[HSE06 hybrid DFT] rhombohedral InAlO3 (R3m): calculated energy gap = 3.89 eV
[HSE06@PBE] orthorhombic CsInCl2 (Cmcm), [100]–[001] shear strain: +3%: calculated energy gap = 2.65 eV
[HSE06@PBE] monoclinic InAlSb2 (Cm), biaxially strained by +0.75% in the (010) plane: calculated energy gap = 1.04 eV
[PBE+D3(BJ)] monoclinic ZrTiSe2Te2 (P2/m), biaxially strained by -0.8% in the (001) plane: calculated energy gap = 0.00 eV
[GW (G0W0 from PBE)] tetragonal GeO2: calculated energy gap = 3.63 eV [measured: optical gap = 5.35 eV (rutile, direct-allowed transition)]
[DFT (PBE)] monoclinic PbBi (C2/m), uniaxial strain ∥ [100]: -1%: calculated energy gap = 0.00 eV
[HSE03] tetragonal PrBiTe2Cl2 (P4mm) (remark: doubtful: the step to a band edge, which was taken from another method's bands, may not hold here): calculated energy gap = 1.68 eV
[HSE06@PBE] In2Ga2SSe3 (P3m1), at 1 GPa: calculated energy gap = 1.29 eV